Formula  Symmetry  System  Theory  Remark  Ionization energy [eV]
NbO₂I  -  2D sheet  HSEsol  -  6.35
monoclinic Sr₂Zr₃O₈(110) surface  C2/m  film thickness 16.9 Å  r2SCAN  -  5.81
monoclinic CsSnSb(110) surface  C2/m  film thickness 8.4 Å  HISS  -  3.88
orthorhombic LaFe₂AlO₆(100) surface  Imm2  film thickness 11.1 Å  HSE06  -  6.37
monoclinic Cs₂NaVO₄(010) surface  P2₁/m  film thickness 15.3 Å  r2SCAN+D3(BJ)  -  5.36
trigonal cesium hexafluoroplatinate(IV)  P-3m1  (10-10) slab, film thickness 10.7 Å  TASK  -  5.50
monoclinic Tl₂ReCl₂Br₄(110) surface  C2/m  film thickness 17.2 Å  HISS  not the ground state  7.23
orthorhombic InAl₂AsSb₂(010) surface  Imm2  film thickness 12.9 Å  WC  -  4.77
Ba2AuN  R3m  (11-20) surface, 6.0 Å film  HISS  -  2.85
orthorhombic ordered Ge₀.₂₅Si₀.₇₅(001) surface  Pmmn  H-terminated 5.5 Å slab  r2SCAN  -  5.48
NaIrS2  P-3m1  (11-20) surface, 7.3 Å film  LDA  -  4.75
Sn4GeTe5  R-3m  (11-20) surface, 8.8 Å film  LDA  -  4.64
orthorhombic SrCa₂Te₃(001) surface  Immm  film thickness 20.4 Å  HSE06  -  4.85
monoclinic KLiZnTe₂(100) surface  C2/m  film thickness 12.0 Å  TASK  -  4.25
monoclinic ordered Hf₀.₅Zr₀.₅S₀.₅Se₁.₅  Cm  2D sheet, 2-layer stack  SCAN  -  6.03
monoclinic ordered W₀.₅Mo₀.₅SeTe  Cm  2D sheet, 3-layer stack  r2SCAN-L  doubtful  4.88
AgBSe₂  -  neutral silver-on-selenium antisite (3-fold site) in a sheet, supercell of 32 atoms  LDA  doubtful  4.41
monoclinic ScBi₃Se₆(010) surface  P2₁/m  film thickness 4.0 Å  PBEsol  -  5.57
monoclinic ordered In₀.₆Ga₀.₄P₀.₈Sb₀.₂(010) surface  Cm  film thickness 4.1 Å  r2SCAN+D3(BJ)-ATM  -  5.54
monoclinic Sr₂AlGeAs(010) surface  P2₁/m  film thickness 12.8 Å  PBEsol  -  3.31
monoclinic Hg₂ZnSeTe₂(010) surface  Cm  film thickness 4.4 Å  r2SCAN  -  5.46
NaIO3  Pnma  (100) surface, 9.6 Å film  SCAN+rVV10  -  7.23
Sc2Ag2SnS6  C2/m  (010) surface, 11.2 Å film  HSE06  -  5.92
rhombohedral VSe₂H  R3m  2D sheet, 2-layer stack  HSE06+D3(BJ)  -  5.81
LiO2  Pbca  (001) surface, 3.7 Å film  HSE06  -  7.38
triclinic Cu₃Nb₂O₈(001) surface  P-1  film thickness 17.3 Å  r2SCAN  not the ground state  7.54
CsK2Br3  Immm  (010) surface, 3.4 Å film  HSE06  -  6.48
tetragonal BaMgBiH(100) surface  P4/nmm  film thickness 4.7 Å  HISS  -  3.50
cubic K₂YO₆I(110) surface  Fm-3m  film thickness 5.8 Å  r2SCAN  -  5.94
orthorhombic Ba₂CaS₃(100) surface  Immm  film thickness 8.6 Å  LDA  -  3.72
orthorhombic ordered MoS₁.₅Se₀.₅  Pmc2₁  2D sheet, 3-layer stack  LDA  doubtful  5.84
Ba2AgSbO6  I4/m  (100) surface, 11.2 Å film  LDA  -  5.83